- Hf₃S₂SeTe₃ (space group Cm), neutral Hf vacancy (next to 3 S, 2 Se and 1 Te), 27 atoms per supercell, pure elements as reference: optB88-vdW (remark: doubtful: it includes the strain energy of another functional's geometry) defect formation energy 5.36 eV
- InSbTe₄ (space group C2/m), (010)-oriented surface, 6.5 Å thick layer: HSE06 (remark: doubtful: this k-mesh is coarse for a metal) electron affinity 4.72 eV
- BaMg₃La₂ (space group P4/mmm): BLYP volume 35.4 Å³/atom
- SrMnSb₂ (space group P4/nmm), (100)-oriented surface, 6.5 Å thick layer: BLYP (remark: not the ground state) theoretical band gap 0.00 eV
- CuFeI₄ (space group C2): r2SCAN largest spin moment on one atom 3.554 μB
- magnesium acetylide (space group P4₂/mnm), Bi incorporated on the Mg sublattice, sublattice concentration 1/16: r2SCAN lattice constant a 3.974 Å, lattice constant c 4.958 Å, mean distance from the doped site to its 2 nearest neighbours 2.414 Å, change in volume per atom 2.375 %
- CrPdAs (space group Pnma), (001)-oriented surface, 15.1 Å thick layer: HSE06 (remark: doubtful: it includes the strain energy of another functional's geometry) surface energy 1.18 J/m2
- Ca₄PdAu₂Ag (space group R-3m): PBEsol energy of formation -0.61 eV/atom
- Bi2O2BrI, sheet: SOGGA (remark: doubtful) electron affinity 4.99 eV
- Ba₂SrSeO₆ (space group Fm-3m), S incorporated on the O sublattice, sublattice concentration 1/24: DD-r2SCANH theoretical widest gap near the Fermi level 5.066 eV, theoretical gap between filled and empty levels 5.066 eV
- BaYSe₂F (space group P4/mmm), Sr incorporated on the Y sublattice, sublattice concentration 1/8: HSE06 theoretical widest gap near the Fermi level 2.435 eV, theoretical gap between filled and empty levels 0.000 eV
- PtPd3As (space group C2/m): HSE06 density of states within about 0.4 eV of the Fermi level 0.322 states/eV per atom
- SrMgZnGa₂ (space group I-4m2): PBEsol energy of formation -0.35 eV/atom
- Zr₆NbAu (space group C2/m), In incorporated on the Au sublattice, sublattice concentration 1/4: PET-MAD-S 1.6 (machine-learned potential) substitution energy 0.31 eV
- Y₄Au₃Zn (space group P4/mmm), (110)-oriented surface, 10.1 Å thick layer: r2SCAN+SOC density of states within about 0.2 eV of the Fermi level 0.718 states/eV per atom
- MgCdAgCu (space group F222): r2SCAN density 7.588 g/cm³, mean distance to the nearest neighbour 2.850 Å, mean distance from Ag to its 12 nearest neighbours 2.878 Å, mean distance from Cd to its 12 nearest neighbours 2.878 Å
- WNi₃ (space group P6₃/mmc), (0001)-oriented surface, 4.2 Å thick layer: r2SCAN surface energy 2.31 J/m2
- BaSrGa₄O₈ (space group Imm2), Pb incorporated on the Ga sublattice, sublattice concentration 1/8: r2SCAN0 theoretical gap between filled and empty levels 2.380 eV, net spin moment of the cell 1 μB, largest spin moment on one atom 0.234 μB
- La₃GeN (space group P4/mbm), (100)-oriented surface, 7.0 Å thick layer: r2SCAN+rVV10+SOC density of states within about 0.2 eV of the Fermi level 1.232 states/eV per atom
- AgBr₃ (space group R-3m), (11-20)-oriented surface, 6.3 Å thick layer: SCAN ionization energy 6.54 eV
- Si3Ge2Sn (space group I-4m2): HISS theoretical smallest direct gap 1.011 eV
- Ti3Pd4Al (space group Pmma), neutral Ti vacancy (site 3 of 3), 32-atom cell: BEEF-vdW density of states within about 0.4 eV of the Fermi level 0.971 states/eV per atom, spin polarisation near the Fermi level 10.52 %, net spin moment of the cell 5.578 μB, largest spin moment on one atom 0.587 μB
- Ti₃SiO (space group Cmcm), (110)-oriented surface, 11.9 Å thick layer: LDA work function 3.37 eV
- Zr₈ZnN₄ (space group P-1): HSE06 density of states within about 0.4 eV of the Fermi level 0.420 states/eV per atom
- Ni₂SnTe₂ (space group P6₃/mmc), ultrathin sheet, 1 monolayer: LDA energy of formation -0.10 eV/atom
- Sc₄IrBi₂ (space group I4/mcm): HSE06 (remark: doubtful: it includes the strain energy of another functional's geometry) energy of formation -0.91 eV/atom
- YGaF₆ (space group Fm-3m), neutral Ga vacancy, 32 atoms/cell: r2SCAN+rVV10 net spin moment of the cell 3 μB, largest spin moment on one atom 0.495 μB
- V₃Mo (space group Cmcm), (001)-oriented surface, 6.4 Å thick layer: r2SCAN density of states within about 0.2 eV of the Fermi level 1.193 states/eV per atom
- TaSi (space group P213), (001) surface, 5.0 Å film: HSE06 (remark: doubtful: it includes the strain energy of another functional's geometry) surface energy 2.35 J/m2
- K2CdGeO4 (space group I-4), (100) surface, 5.9 Å film: vdW-DF2 ionization energy 4.74 eV
- Sn₄S₆SeTe (space group P3m1), neutral S vacancy (site 5 of 6), 36 atoms per supercell, pure elements as reference: HSE06+D3(BJ) (remark: doubtful: it includes the strain energy of another functional's geometry) defect formation energy 1.91 eV
- MoReS₄ (space group Pmmn): r2SCAN+rVV10 density of states within about 0.4 eV of the Fermi level 0.419 states/eV per atom